Simulation summary

With r²SCAN, we obtain for Ag4CaPd in #216 a rigidity modulus of 29.8 GPa, a Young's modulus of elasticity of 80.0 GPa, a negative ratio of transverse to axial strain of 0.34, a mass density of 8.34 g/cm3, a bulk modulus of 85.4 GPa and an elastic anisotropy (universal index) of 0.23.
With r²SCAN+rVV10, we obtain for Rb3Au3As2 in R-3m a hole effective mass in the ab plane of 1.0 m_0 and a hole effective mass along [001] of 0.50 m_0.
With HSE, we obtain for CsEuI3 in P4/mbm a theoretical minimum direct band gap of 3.50 eV and a theoretical band gap in the presence of spin-orbit coupling of 3.16 eV.
With r²SCAN, we obtain for InY2Zn in #123 (remark: metallic, and in good metals electrons carry most of the heat) a K/G of 1.69, a speed of longitudinal sound waves of 4.36 km s⁻¹, a sound velocity v_T (shear mode) of 2.51 km s⁻¹, an average sound velocity of 2.78 km s⁻¹, a Debye temperature of 285 K and a κ_L,min of 0.62 W/m-K.